Calculated properties

[PBEsol ΔSCF on HSE06 geometries] SiO2 on Si(111) (model 2), O atom (bonded to 2 Si at 1.60 to 1.61 Å with an angle of 162°; 4.4 Å from the defect's centre; 1.8 Å into the amorphous SiO2 from the interface) at a Si dangling bond (backed by three Si, a centre of the Pb family) (charge +1; 1.5 Å into the Si from the interface) in a stack (remark: atoms' shifts narrowly missed their lab check; one small model of the interface; a final state kept from drawing electrons into an empty level): core-level O 1s binding-energy shift (relative to the same atom without the defect) = 0.31 eV, initial-state part of the O 1s shift (relative to the same atom without the defect) = 0.32 eV, final-state (screening) part of the O 1s shift (relative to the same atom without the defect) = -0.01 eV
[HSE06 ΔSCF on r²SCAN geometries] amorphous gallium-zinc oxide (1:1 Ga:Zn), O atom (neighbours Ga at 1.83 Å (which has 4 O), Ga at 1.84 Å (4 O), Ga at 1.93 Å (4 O); 3.35 Å from the defect) at an O vacancy holding one H (charge +1; as H on metal; the missing O was bonded to 1 Ga and 2 Zn; nearest metals Zn at 1.7 Å, Zn at 2.0 Å, Ga at 2.9 Å, Ga at 3.0 Å and Ga at 3.4 Å) (remark: not checked against measurements; a learned potential made the glass; without the cell's charged background, about 0.2 eV higher per unit of positive charge): core-level O 1s binding-energy shift (relative to its element's mean in the defect-free film) = 0.62 eV